compound; space group; case; functional; remark; result
CoFeSb2Ti2; I-42d, no. 122; (110) slab, 8.3 Å thin film; PBEsol; -; "density of states within about 0.2 eV of the Fermi level 0.732 states/eV per atom; spin polarisation near the Fermi level -24.75 %; largest spin moment on one atom 1.562 μB"
Al4CoTi; Amm2, no. 38; (010) slab, 5.9 Å thin film; r2SCAN; -; surface energy 1.8 J/m²
Cd4S3Te3Zn2; P1, no. 1; neutral vacant cadmium site (site 3 of 4), 24-atom simulation cell, with respect to the elemental phases; rMS-RPBEl; doubtful: it includes the strain energy of another functional's geometry; defect formation energy 2.5 eV
In6Pd2Rh; P-3m1, no. 164; (0001) slab, 10.8 Å thin film; PBEsol; doubtful; density of states within about 0.2 eV of the Fermi level 0.494 states/eV per atom
Hf2ScZn9; -; thin film exposing the (100) face, ~8 Å thick, indexed on the ordered crystal's axes; PBEsol; -; density of states within about 0.2 eV of the Fermi level 0.623 states/eV per atom
Ba3W2O9; R-3c; Sb substituting for W, 1 in 4; AM05; doubtful: it includes the strain energy of another functional's geometry; substitution energy 5.5 eV
SrPtIn; P213; (001) surface, 7.0 Å film; PBEsol; -; surface energy 0.8 J/m²
Te3Ti2; C2/m, no. 12; (100) slab, 6.0 Å thin film; HISS; -; calculated smallest direct gap 0.749 eV
InTi3; -; thin film exposing the (001) face, ~10 Å thick ({10-10} of the parent hexagonal lattice), outermost In replaced by Tl; MS1; -; work function 4.1 eV
Co2Fe6Mn; R-3, no. 148; -; HSE06; doubtful; energy of mixing from Fe2Co and Fe2Mn in the P-3m1 structure 9.374 meV/atom
HfZr3S8; P2/m; sheet, 2 layers; LDA; doubtful; mean electron mass 0.49 electron masses
Au5Cu; P-62m, no. 189; (10-10) slab, 12.7 Å thin film; WC; -; work function 5.0 eV